With DFT (PBEsol), we obtain for a neutral Ge vacancy (4-fold site) in γ-Ge3N4 in Fd-3m (28-atom cell, Ge-rich) a formation energy of 8.2 eV.
Calculations on a neutral Se-on-W antisite in ordered W$_{0.5}$Mo$_{0.5}$Se$_2$ in No. 187 (vs. pure elements, 24 atoms/cell) with r2SCAN+D3(BJ) yield a formation energy of 5.2 eV.
Calculations on a neutral native Al interstitial in Ga$_5$AlSb$_6$ in No. 156 (vs. pure elements, 36 atoms/cell) with DFT (r2SCAN) yield a formation energy of 2.5 eV.
With PW91, we obtain for neutral O in an interstitial position in elemental selenium (Se) in No. 152 (vs. pure elements, 27 atoms/cell) (remark: doubtful: it includes the strain energy of another functional's geometry) a formation energy of 0.3 eV.
With DFT (LDA), we obtain for a neutral Zr vacancy in ZrTi3Si4 in Pm (32-atom cell, from the pure elements) (remark: doubtful: it includes the strain energy of another functional's geometry) a formation energy of 4.2 eV.
With MACE-MPA-0 (machine-learned potential), we obtain for a neutral Al-on-In antisite in InGaAl2O6 in R3 (40-atom cell, from the pure elements) a formation energy of -3.4 eV.
With r2SCAN+rVV10, we obtain for a neutral Fe vacancy in Sr$_2$FeH$_6$ in No. 225 (vs. pure elements, 36 atoms/cell) (remark: doubtful: it includes the strain energy of another functional's geometry) a formation energy of 4.5 eV.
With DFT (PBE), we obtain for a neutral Si-on-Co antisite in Co$_2$NiSi$_6$ in No. 164 (vs. pure elements, 36 atoms/cell) (remark: doubtful: it includes the strain energy of another functional's geometry) a formation energy of 3.3 eV.
With DFT (PBEsol), we obtain for a neutral H vacancy in Mn2NH in R-3m (28-atom cell, from the pure elements) (remark: doubtful: it includes the strain energy of another functional's geometry) a formation energy of 0.4 eV.
With DFT (PBE), we obtain for a neutral Li vacancy in layered alpha-lithium aluminium oxide (28-atom supercell under -0.75% (0001) biaxial strain ({111} of the parent cubic lattice), pure-element chemical potentials) (remark: doubtful: it includes the strain energy of another functional's geometry) a formation energy of 4.8 eV.
Calculations on a neutral Ga vacancy in ordered In$_{0.25}$Ga$_{0.25}$Al$_{0.5}$P in No. 156 (vs. pure elements, 32 atoms/cell) with DFT (PBEsol) yield a formation energy of 4.2 eV.
Calculations on a neutral Zr vacancy in Zr3Hg in Pm-3n (32-atom cell, Hg-rich) with DFT (PBEsol) yield a formation energy of 2.3 eV.
With WC, we obtain for a neutral native Ge interstitial in BeGeAsP in No. 6 (vs. pure elements, 32 atoms/cell) (remark: doubtful: it includes the strain energy of another functional's geometry) a formation energy of 2.8 eV.
Calculations on a neutral O vacancy (site 2 of 2) in ordered Mg$_{0.5}$Zn$_{0.5}$O in No. 26 (vs. pure elements, 32 atoms/cell) with DFT (PBEsol) yield a formation energy of 4.7 eV.
Calculations on a neutral Si vacancy (site 1 of 2) in LuSi$_2$TaO$_8$ in No. 82 (vs. pure elements, 24 atoms/cell) with RPBE (remark: doubtful: it includes the strain energy of another functional's geometry) yield a formation energy of 11.4 eV.
Calculations on a neutral native Li interstitial in LiC in No. 71 (Li-rich limit, 32-atom supercell) with DFT (PBE) yield a formation energy of 0.5 eV.
With SevenNet-l3i5 (machine-learned potential), we obtain for a neutral O vacancy in 2H-GaCuO2 in P63/mmc (32-atom cell, from the pure elements) a formation energy of 4.6 eV.
Calculations on a neutral native N interstitial in ordered Hf$_{1.5}$Ti$_{1.5}$N$_2$ in No. 155 (vs. pure elements, 40 atoms/cell) with PET-OMAD-S (machine-learned potential) yield a formation energy of -3.0 eV.
With DFT (PBE), we obtain for a neutral Ti-on-Al antisite (site 1 of 4) in Ti$_3$Al$_5$ in No. 47 (Ti-rich limit, 32-atom supercell) (remark: doubtful: it includes the strain energy of another functional's geometry) a formation energy of 0.2 eV.
With DFT (PBE), we obtain for a neutral Se-on-Ta antisite in TaMoS$_2$Se$_2$ in No. 187 (vs. pure elements, 24 atoms/cell) (remark: doubtful: it includes the strain energy of another functional's geometry) a formation energy of 5.2 eV.
Calculations on a neutral In vacancy in L12 YIn$_3$ (In-rich limit, 32-atom supercell) with PET-OMAD-S (machine-learned potential) yield a formation energy of 1.0 eV.
With DFT (r2SCAN), we obtain for a neutral W-on-Te antisite in a sheet of WTe2 (36-atom cell, W-rich) (remark: doubtful: it includes the strain energy of another functional's geometry) a formation energy of 4.4 eV.
Calculations on a neutral Al vacancy in lithium aluminide (LiAl) in No. 141 (-0.75% biaxial (001) strain, 32-atom supercell, Al-rich conditions) with PET-OMAD-S (machine-learned potential) yield a formation energy of 0.9 eV.
With DFT (PBEsol), we obtain for a neutral native Zr interstitial in ordered Hf$_{0.25}$Zr$_{0.75}$O$_2$ in No. 25 (vs. pure elements, 24 atoms/cell) a formation energy of 2.4 eV.